First-principles data

Compound  Space group  Case  Functional  Remark  Result
Sn2TiO4  P42/mbc  substitutional manganese impurity at the titanium site (Mn_Ti), substituted fraction x = 1/4  r²SCAN  -  total spin magnetic moment of the cell 3 Bohr magnetons; maximum spin magnetic moment on a single atom 2.744 Bohr magnetons
NiAs-type MgTe  P63/mmc  substitutional titanium impurity at the magnesium site (Ti_Mg), substituted fraction x = 1/36  r²SCAN  -  total spin magnetic moment of the cell 2 Bohr magnetons; maximum spin magnetic moment on a single atom 1.669 Bohr magnetons
Cd4ZnS5  I-4  N substituting for S (next to 4 Cd), 6.67% N  BEEF-vdW  doubtful: the moment doesn't fit the electron count, so bands are partly filled on this k-mesh  total spin magnetic moment of the cell 0.777 Bohr magnetons; maximum spin magnetic moment on a single atom 0.208 Bohr magnetons
orthorhombic perovskite SrHfO3  Pnma  substitutional potassium impurity at the strontium site (K_Sr), substituted fraction x = 1/8  rev-vdW-DF2  doubtful  total spin magnetic moment of the cell 0.001 Bohr magnetons; maximum spin magnetic moment on a single atom 0.000 Bohr magnetons
SeS  P212121  substitutional nitrogen impurity at the sulfur site (N_S) (site 2 of 2), substituted fraction x = 1/16  TM  -  total spin magnetic moment of the cell 1 Bohr magnetons; maximum spin magnetic moment on a single atom 0.265 Bohr magnetons
triclinic CaGe2O5  -  substitutional manganese impurity at the germanium site (Mn_Ge) (site 3 of 3), substituted fraction x = 1/8  r2SCAN+rVV10  -  total spin magnetic moment of the cell 3 Bohr magnetons; maximum spin magnetic moment on a single atom 2.401 Bohr magnetons
Ga2Al5P4As3  P1  neutral Al vacancy (site 5 of 5), 28-atom cell  DD-RSH-CAM  doubtful  total spin magnetic moment of the cell 0.500 Bohr magnetons; maximum spin magnetic moment on a single atom 0.236 Bohr magnetons
alpha-La2W2O9  -  substitutional scandium impurity at the tungsten site (Sc_W) (5-fold site), substituted fraction x = 1/4  vdW-DF2  -  total spin magnetic moment of the cell 3 Bohr magnetons; maximum spin magnetic moment on a single atom 0.705 Bohr magnetons
Sr2HfS4  Pbam  F substituting for S (next to 2 Hf), 1 in 16  HSE06  doubtful  total spin magnetic moment of the cell 0.500 Bohr magnetons; maximum spin magnetic moment on a single atom 0.106 Bohr magnetons
LaZn3N3  P63/mmc  Cu substituting for Zn (4-fold site), 1 in 18  WC  doubtful: the moment doesn't fit the electron count, so bands are partly filled on this k-mesh  total spin magnetic moment of the cell 0.505 Bohr magnetons; maximum spin magnetic moment on a single atom 0.123 Bohr magnetons
MoSTe  P-6m2  Br substituting for Te, 1 in 8  optB88-vdW  doubtful  total spin magnetic moment of the cell 0.004 Bohr magnetons; maximum spin magnetic moment on a single atom 0.001 Bohr magnetons
MnSe2O5  C2/c  neutral native selenium interstitial (Se_i), simulation box of 32 atoms  LDA  -  total spin magnetic moment of the cell 20 Bohr magnetons; maximum spin magnetic moment on a single atom 4.783 Bohr magnetons
CuAsO4  C2/c  substitutional nitrogen impurity at the oxygen site (N_O) (site 2 of 2), 12.5% N doping  PBEsol  -  total spin magnetic moment of the cell 1 Bohr magnetons; maximum spin magnetic moment on a single atom 0.626 Bohr magnetons
InTeH  P1  substitutional zirconium impurity at the indium site (Zr_In) (site 2 of 2), substituted fraction x = 1/8  PBEsol+SOC  -  total spin magnetic moment of the cell 0.997 Bohr magnetons; maximum spin magnetic moment on a single atom 0.464 Bohr magnetons; maximum absolute m_orb over all atomic sites 0.039 Bohr magnetons
FeSi2  Cmce  substitutional cadmium impurity at the silicon site (Cd_Si) (site 2 of 2), 3.12% Cd doping  r²SCAN  -  total spin magnetic moment of the cell 2 Bohr magnetons; maximum spin magnetic moment on a single atom 1.438 Bohr magnetons
GdAlO3 perovskite  -  substitutional arsenic impurity at the aluminum site (As_Al), substituted fraction x = 1/8  PBEsol  -  total spin magnetic moment of the cell 56 Bohr magnetons; maximum spin magnetic moment on a single atom 6.863 Bohr magnetons
CoPdNi2  I-4m2  neutral oxygen at an interstitial site (O_i), simulation box of 32 atoms  optPBE-vdW  doubtful  total spin magnetic moment of the cell 26.47 Bohr magnetons
Li4Ca2MgSi2N6  C2/m  substitutional indium impurity at the silicon site (In_Si), substituted fraction x = 1/4  r²SCAN  -  total spin magnetic moment of the cell 1 Bohr magnetons; maximum spin magnetic moment on a single atom 0.197 Bohr magnetons
cubic BaSnO3  Pm-3m  substitutional ruthenium impurity at the tin site (Ru_Sn), substituted fraction x = 1/8  r²SCAN  -  total spin magnetic moment of the cell 2.004 Bohr magnetons; maximum spin magnetic moment on a single atom 1.256 Bohr magnetons
Mg3MoO6  R3  substitutional antimony impurity at the magnesium site (Sb_Mg) (site 1 of 3), substituted fraction x = 1/21  rev-vdW-DF2  doubtful  total spin magnetic moment of the cell 0.064 Bohr magnetons; maximum spin magnetic moment on a single atom 0.021 Bohr magnetons
CaMnP2O7  P-1  substitutional chlorine impurity at the oxygen site (Cl_O) (site 7 of 7), substituted fraction x = 1/28  LDA  -  total spin magnetic moment of the cell 19 Bohr magnetons; maximum spin magnetic moment on a single atom 4.816 Bohr magnetons
La2MoO6  I41/acd  substitutional ruthenium impurity at the molybdenum site (Ru_Mo), substituted fraction x = 1/4  vdW-DF2  -  total spin magnetic moment of the cell 2.001 Bohr magnetons; maximum spin magnetic moment on a single atom 1.064 Bohr magnetons
TiCoNiZn  F-43m  substitutional palladium impurity at the cobalt site (Pd_Co), substituted fraction x = 1/8  r²SCAN  doubtful  total spin magnetic moment of the cell 8.934 Bohr magnetons; maximum spin magnetic moment on a single atom 1.389 Bohr magnetons
antiferrodistortive SrTiO3  -  substitutional niobium impurity at the titanium site (Nb_Ti), substituted fraction x = 1/8  PBEsol  doubtful  total spin magnetic moment of the cell 0.221 Bohr magnetons; maximum spin magnetic moment on a single atom 0.029 Bohr magnetons
La3NTe3  C2/m  substitutional phosphorus impurity at the tellurium site (P_Te) (next to 5 La and 1 Te), 5.56% P doping  r2SCAN+D3(BJ)-ATM  -  total spin magnetic moment of the cell 1 Bohr magnetons; maximum spin magnetic moment on a single atom 0.374 Bohr magnetons
InGa3P3Sb  P3m1  substitutional zinc impurity at the gallium site (Zn_Ga) (next to 1 P and 3 Sb), substituted fraction x = 1/12  optPBE-vdW  doubtful: the moment doesn't fit the electron count, so bands are partly filled on this k-mesh  total spin magnetic moment of the cell 0.567 Bohr magnetons; maximum spin magnetic moment on a single atom 0.061 Bohr magnetons
chalcopyrite AgInS2  I-42d  substitutional vanadium impurity at the silver site, substituted fraction x = 1/8  r²SCAN  doubtful: the moment doesn't fit the electron count, so bands are partly filled on this k-mesh  total spin magnetic moment of the cell 3.277 Bohr magnetons; maximum spin magnetic moment on a single atom 2.567 Bohr magnetons
FeV2O4  Fd-3m  Cd substituting for V, 1 in 8  HISS  -  total spin magnetic moment of the cell 3 Bohr magnetons; maximum spin magnetic moment on a single atom 3.996 Bohr magnetons
Al4TiGeO10  Amm2  neutral antisite titanium on the aluminum sublattice (Ti_Al) (site 2 of 2), simulation box of 48 atoms  PBEsol  -  total spin magnetic moment of the cell 1 Bohr magnetons; maximum spin magnetic moment on a single atom 0.365 Bohr magnetons
HgC4N2H4Br2  C2/m  neutral carbon vacancy (V_C), simulation box of 26 atoms  HSE06+D3(BJ)  doubtful: the cell's symmetry or starting geometry may have kept it from a lower structure  total spin magnetic moment of the cell 2 Bohr magnetons
chalcopyrite MgSiP2  -  substitutional germanium impurity at the phosphorus site (Ge_P), substituted fraction x = 1/20  r2SCAN+D3(BJ)-ATM  -  total spin magnetic moment of the cell 1 Bohr magnetons; maximum spin magnetic moment on a single atom 0.251 Bohr magnetons
Sr2TiRuO6  Fm-3m  neutral Ti-on-Sr antisite, 40-atom cell  HSE12  -  total spin magnetic moment of the cell 6 Bohr magnetons; maximum spin magnetic moment on a single atom 1.244 Bohr magnetons